K_i in bixbyite diindium trioxide (Ia-3) (in the lowest form on its migration path) was studied in HSE06 (remark: a rival form or path lies close; not checked against measurements), where its relaxation volume ΔV_rel of the +1 charge state, Fermi energy at the valence band edge equals 20.2 Å3 and its relaxation volume in charge state +1 with the Fermi level at the conduction band minimum equals 26.2 Å3.

An O atom (bonded to 2 In and 1 Ga; 2.79 Å from the defect) at interstitial H (charge -1; as H on metal; nearest metals Ga at 1.8 Å, In at 2.0 Å, Zn at 2.5 Å, In at 3.1 Å and Ga at 3.2 Å) in amorphous phase of In-Ga-Zn-O with 2:1:1 cation stoichiometry was studied in r2SCAN (remark: not checked against measurements; a learned potential made the glass; usually not the lowest form at this charge; without the cell's charged background, about 0.2 eV higher per unit of positive charge; with the core hole its sign may differ), where its initial-state chemical shift of the O 1s binding energy from its mean in the defect-free film equals 0.02 eV and its O 1s binding energy shift in the initial-state approximation, relative to the same atom without the defect equals -0.08 eV.

Within r2SCAN, the fcc Rh(111)–C2/m CuAl(010) contact (listed from the bottom up, matched at 11:1 surface cells, strained by up to 2.4%, each crystal's close-packed rows turned from the last one's by 5°) (remark: an idealized interface; a lower structure may exist) is found to have a Bader charge per area on the lower Rh (positive = electron loss) of -10.1 e/nm² and a net Bader charge per area of the upper CuAl of 10.1 e/nm².

the reaction CHNH* → CH* + NH* on Ni-terminated δ-Ni2Si(100) (axes b < a < c) was studied in rev-vdW-DF2 (remark: this method missed its lab check), where its barrier height from the adsorbed reactant to the transition state equals 1.45 eV.

Zn-substituted wurtzite GaN, 18.8% on cation sites, with 6.25% of N sites vacant to compensate (stress-free, one quasi-random Ga39Zn9N45 cell) was studied in r2SCAN+rVV10, where its crystal density equals 5.856 g/cm³, its effective polar phonon frequency perpendicular to c equals 546 cm^-1 and its effective polar-mode frequency along the c-axis equals 509 cm^-1.

Within HSE06, Fe_i in α-quartz silicon(IV) oxide (P3_221) (charge +1, spin 3/2, about C2 symmetry, nucleus: Si with 4 O at 1.59 to 1.64 Å, 2.73 Å from the atom with the most spin) (remark: the isotropic part lacks core polarization) is found to have a ²⁹Si isotropic hyperfine coupling constant of 1.83 MHz and an anisotropic HF interaction constant b for ²⁹Si (defined by A∥ = a + 2b) of -0.74 MHz.

diffusion of the Si vacancy along the (111) twin boundary in MnP-type NiSi was studied in RPBE (remark: not checked against measurements), where its migration activation energy Ea,m parallel to [1-10] equals 1.36 eV, its Em in the plane, perpendicular to [1-10] equals 1.36 eV, its lowest activation energy for migration along the boundary minus that in the bulk equals 0.48 eV and its migration barrier in the easiest direction minus the bulk's, plus the segregation energy equals 0.23 eV.

Within HSE06+rVV10 on r2SCAN+rVV10 geometries, one Cu atom on a free-standing pristine MoS2 monolayer with the trigonal prismatic 1H structure (where it lands, in a periodic sheet of 81 atoms) is found to have an ε_HOMO relative to E_vac on the atom's side of -4.53 eV and a lowest unoccupied level relative to vacuum on the atom side of -4.06 eV.

RuO4 adsorbed on a full inhibitor layer of iodoethane (bound by EtI → C2H5* + I*; 2.7 per nm²), less one molecule per cell, on clean (111) facet of Cu (1.48 nm² cell) was studied in r2SCAN+rVV10, where its shortest distance from the molecule's O to the surface's Cu equals 1.95 angstrom, its vertical distance of the precursor's Ru above the undisturbed layer's highest heavy atom equals -0.3 angstrom and its Bader charge of the adsorbate equals -2.02 e.

Within CCSD(T)//ωB97X-D3(BJ), the gas-phase electron-impact dissociative ionization HN3 + e⁻ → H⁺ + NNN + 2e⁻ (parent molecule: hydrazoic acid) is found to have a 0 K thermochemical threshold energy of 17.40 eV.

Within r2SCAN, a Zn atom (bonded to 4 O; 2.59 Å from the defect) at interstitial H (charge -1; as a hydroxyl; nearest metals In at 2.3 Å, Zn at 2.4 Å, Zn at 2.6 Å, In at 2.7 Å and Zn at 2.7 Å) in indium zinc oxide (amorphous, 1 In per 3 Zn) (remark: not checked against measurements; a learned potential made the glass; it may ionize in a larger cell; metals trap two of the electrons, and in HSE06 such forms are almost never as stable as charge +1; without the cell's charged background, about 0.2 eV higher per unit of positive charge; with the core hole its sign may differ) is found to have an initial-state chemical shift of the Zn 1s binding energy from its mean in the defect-free film of 0.25 eV and a Zn 1s binding energy shift in the initial-state approximation, relative to the same atom without the defect of 0.16 eV.

the fourth transition state in the aqueous cleavage of the Ti-O bond of Ti(OH)3-OTi(OH)3 (a cluster model of TiO2) by HF2⁻ (3 further explicit waters, etchant at 1 mol/L, a path on which the metal first binds the new group; at this point: Ti-O breaks) was studied in ωB97M-V/SMD//B3LYP-D4, where its Ti–O(leaving group) Wiberg bond index equals 0.04, its partial charge on the central Ti from IAO population analysis equals 1.56 e and its IAO charge on the leaving O equals -0.84 e.

Within HSE06 on r2SCAN+rVV10 geometries, t-HfO2:Bi (P42/nmc) with 6.25% Bi on the cation sublattice and 1.56% charge-compensating V_O on the O sublattice (stress-free, one quasi-random Hf30Bi2O63 cell) (remark: not checked against measurements; the tetragonal cell is distorted, and is tetragonal only on average) is found to have a calculated band gap (counting any defect levels) of 4.63 eV.

Within optB88-vdW//rev-vdW-DF2, the elementary step CH3CHCH2* → CH2CHCH2* + H* on the Si-terminated (011) surface of PtSi (axes b < a < c) (remark: not checked against measurements) is found to have a surface reaction energy ΔE, each adsorbate in its own cell of 0.03 eV.

Within ωB97M-V without VV10//ωB97X-D3(BJ), gaseous Ir(Me-amd)(C2H4)2 (name: (N,N'-dimethylacetamidinato)bis(ethylene)iridium) is found to have a dipole moment μ of 3.29 D.

Within harmonic transition-state theory on optB88-vdW//rev-vdW-DF2, the surface reaction Al(CH3)F_ads → Al(CH3)_ads + F_ads on single-crystal Mo(110) (remark: the same calculation in rev-vdW-DF2 missed its lab check on barriers) is found to have a log10 of the forward rate constant in s⁻¹ at 200 °C of 8.2, a log10 of the forward rate constant in s⁻¹ at 300 °C of 9.0, a log10 of the forward rate constant in s⁻¹ at 400 °C of 9.6 and a log₁₀(k_−1/s⁻¹), reverse step, per site with θ = 1 for each reacting adsorbate, T = 300 °C of 10.3.